DFT results

With PBE0-D3(BJ)//ωB97X-D3(BJ), we obtain for the gas-phase dissociative electron attachment e⁻ + Si(OH) → Si⁻ + OH (remark: not checked against measurements) a thermodynamic energy threshold E_thr at 0 K of 3.51 eV.

With r²SCAN, we obtain for an In atom (with a share of the trapped electrons; neighbours O at 2.05, 2.06 and 2.08 Å; nearest metal In at 2.66 Å; 2.49 Å from the defect) at interstitial H (charge -1; as a hydroxyl; nearest metals Zn at 2.2 Å, Zn at 2.3 Å, In at 2.5 Å, Zn at 2.7 Å and Zn at 2.9 Å) in In-Ga-Zn oxide (amorphous, 1:1:4 metal atomic ratio) (remark: such values missed their lab check, which had only other elements; a learned potential made the glass; metals trap two of the electrons, and in HSE06 such forms are almost never as stable as charge +1; includes a lasting rearrangement of the glass) a ¹¹⁵In nuclear quadrupole coupling constant (C_Q) of -195 MHz and an asymmetry parameter η of the electric field gradient tensor of 0.35.

With GGA-PBEsol, we obtain for NaCl-type MgO ((001) film clamped to the lattice of TiN, space group Fm-3m, pseudocubic axes a ≤ b) (remark: the same calculation in r2SCAN+rVV10 missed its lab check; functionals give different space groups; r2SCAN+rVV10 missed a lab check of how strain shifts anatase's soft mode) a soft phonon frequency for polarization along a of 396 cm^-1, a soft TO mode frequency for E ∥ b of 396 cm^-1, a frequency of the soft mode polarized along c of 387 cm^-1, a soft-mode fraction of the ionic dielectric constant along a of 1, a soft-mode share of the b-axis lattice permittivity of 1 and a proportion of the ionic dielectric response along c arising from the soft phonon of 1.

With r²SCAN, we obtain for the Au interstitial (Au_i) in monoclinic gallium oxide a net atomic charge of Au from Bader analysis, defect charge state +3 of 1.07 e and a net atomic charge of Au from Bader analysis, defect charge state +1 of 0.32 e.